Simulation summary

r²SCAN+rVV10 run on amorphous SiO2 surface model (OH coverage = 4.1 nm⁻²), band of the wag of CH2 bonded to two C (mixed with the wag of CH2 bonded to C and N; 2 modes per cell) at the reacting site after the step O-H* + SiMe3(NC4H8) → O-SiMe2(NC4H8)* + CH4, A_cell = 1.5 nm² (remark: such values missed their lab check in r2SCAN+rVV10; one small patch, and a learned potential made the glass; the product may have lower forms) finished: intensity-weighted ⟨ν̃_harm⟩ = 1329 cm⁻¹